Formula	System	Theory	Remark	Result
O vacancy near the interface of HfO2/SiO2 on Si(001) (model 2)	0.5 Å into the amorphous SiO2 from interface 1, the upper (001) face of Si against SiO2, total charge 0, reaction: Si-Si + H2O → Si-OH + H-Si	DFT (r2SCAN)	one path at one site in one model; the bonds that change differ from those named; only H's modes are counted; not checked against measurements	zero-point correction to the forward barrier (with hydrogen) -0.156 eV; zero-point correction to the forward barrier (with deuterium) -0.111 eV; zero-point correction to the reverse barrier (with hydrogen) -0.080 eV; zero-point correction to the reverse barrier (with deuterium) -0.057 eV; zero-point correction to the reaction energy (with hydrogen) -0.076 eV; zero-point correction to the reaction energy (with deuterium) -0.054 eV
reaction Ni(iPr-amd)2* → Ni(iPr-amd)* + iPr-amd* on Ni/Si-terminated NiSi(111) precovered with 2.6 H per nm²	1.54 nm² cell, iPr-amd: N,N'-diisopropylacetamidinate	rev-vdW-DF2	the layer rearranges into a higher form than its reference, and a lower one may exist	zero-point correction to the forward barrier -0.02 eV
regular Hf-O bond near the interface of HfO2 on In-terminated InAs(001)	3.2 Å into the amorphous HfO2 from interface 1, the upper cation-terminated (001) face of InAs against HfO2, total charge 0, reaction: among the atoms of Hf-O + H2, a step that breaks In-O, In-O, O-Hf, O-Hf, Hf-O and H-H and forms In-O, In-H, O-Hf, O-H, O-Hf, Hf-O and Hf-O	DFT (r2SCAN)	one path at one site in one model; a more direct path may be much lower; only H's modes are counted; not checked against measurements	zero-point correction to the forward barrier (with hydrogen) -0.056 eV; zero-point correction to the forward barrier (with deuterium) -0.039 eV; zero-point correction to the reverse barrier (with hydrogen) -0.108 eV; zero-point correction to the reverse barrier (with deuterium) -0.077 eV; zero-point correction to the reaction energy (with hydrogen) 0.053 eV; zero-point correction to the reaction energy (with deuterium) 0.037 eV
interfacial Si dangling bond with two Si and one Ge neighbours at HfO2/SiO2 on Si0.75Ge0.25(001) coherently strained to Si	0.4 Å into the Si0.75Ge0.25 from interface 1, the upper (001) face of Si0.75Ge0.25 against SiO2, total charge -1, reaction: Si-H → H in one of that atom's back bonds	DFT (r2SCAN)	one path at one site in one model; the bonds that change differ from those named; only H's modes are counted; the same calculation in HSE06 missed its lab check	zero-point correction to the forward barrier (with hydrogen) -0.046 eV; zero-point correction to the forward barrier (with deuterium) -0.033 eV; zero-point correction to the reverse barrier (with hydrogen) -0.033 eV; zero-point correction to the reverse barrier (with deuterium) -0.023 eV; zero-point correction to the reaction energy (with hydrogen) -0.013 eV; zero-point correction to the reaction energy (with deuterium) -0.009 eV
Si dangling bond (three O back bonds) near the interface of SiO2 with the polar faces of 4H-SiC	4.6 Å into the amorphous SiO2 from interface 1, the Si face, (0001), of 4H-SiC against SiO2, total charge +1, reaction: Si-H → bare Si + H on a nearby anion	DFT (r2SCAN)	one path at one site in one model; the products have a lower arrangement; only H's modes are counted; the same calculation in HSE06 missed its lab check	zero-point correction to the forward barrier (with hydrogen) -0.111 eV; zero-point correction to the forward barrier (with deuterium) -0.078 eV; zero-point correction to the reverse barrier (with hydrogen) -0.162 eV; zero-point correction to the reverse barrier (with deuterium) -0.115 eV; zero-point correction to the reaction energy (with hydrogen) 0.051 eV; zero-point correction to the reaction energy (with deuterium) 0.036 eV
near-interface Ge dangling bond with three Ge–Si back bonds in the SiO2/unstrained Si0.75Ge0.25(001) system	0.5 Å into the Si0.75Ge0.25 from interface 2, total charge +1, reaction: Ge-H → bare Ge + H in a nearby bond	DFT (r2SCAN)	one path at one site in one model; the products have a lower arrangement; only H's modes are counted; the same calculation in HSE06 missed its lab check	zero-point correction to the forward barrier (with hydrogen) -0.055 eV; zero-point correction to the forward barrier (with deuterium) -0.039 eV; zero-point correction to the reverse barrier (with hydrogen) -0.070 eV; zero-point correction to the reverse barrier (with deuterium) -0.050 eV; zero-point correction to the reaction energy (with hydrogen) 0.016 eV; zero-point correction to the reaction energy (with deuterium) 0.011 eV
near-interface V_O, amorphous SiO2 on 1L MoS2	8.0 Å into the amorphous SiO2 from interface 1, total charge 0, reaction: Si-Si + H2 → Si-H + H-Si	r2SCAN+rVV10	one path at one site in one model; may include a change elsewhere in the stack; only H's modes are counted; not checked against measurements	zero-point correction to the forward barrier (with hydrogen) 0.024 eV; zero-point correction to the forward barrier (with deuterium) 0.017 eV; zero-point correction to the reverse barrier (with hydrogen) -0.095 eV; zero-point correction to the reverse barrier (with deuterium) -0.068 eV; zero-point correction to the reaction energy (with hydrogen) 0.119 eV; zero-point correction to the reaction energy (with deuterium) 0.084 eV
an N dangling bond (backed by three Ga) near the interface of HfO2 on GaN(0001)	1.2 Å into the GaN from interface 2, the N face, (000-1), of GaN against HfO2, total charge 0, reaction: N• + H2 → N-H + H	DFT (r2SCAN)	one path at one site in one model; the released atom ends up bonded, not free; the products have a lower arrangement; only H's modes are counted; not checked against measurements	zero-point correction to the forward barrier (with hydrogen) -0.084 eV; zero-point correction to the forward barrier (with deuterium) -0.059 eV; zero-point correction to the reverse barrier (with hydrogen) -0.288 eV; zero-point correction to the reverse barrier (with deuterium) -0.204 eV; zero-point correction to the reaction energy (with hydrogen) 0.204 eV; zero-point correction to the reaction energy (with deuterium) 0.145 eV
Si3≡Si• dangling bond near the SiO2/Si(001) interface, model 3	0.8 Å into the Si from interface 2, total charge 0, reaction: Si• + NH3 → Si-NH2 + H	DFT (r2SCAN)	one path at one site in one model; the bonds that change differ from those named; the released atom ends up bonded, not free; the products have a lower arrangement; only H's modes are counted; not checked against measurements	zero-point correction to the forward barrier (with hydrogen) -0.244 eV; zero-point correction to the forward barrier (with deuterium) -0.173 eV; zero-point correction to the reverse barrier (with hydrogen) -0.084 eV; zero-point correction to the reverse barrier (with deuterium) -0.059 eV; zero-point correction to the reaction energy (with hydrogen) -0.160 eV; zero-point correction to the reaction energy (with deuterium) -0.113 eV